Computed values

Formula	Symmetry	Method	Mean atomic volume [A^3/atom]
TiTa₅Mo₄	P4/mmm	DFT-r2SCAN	16.8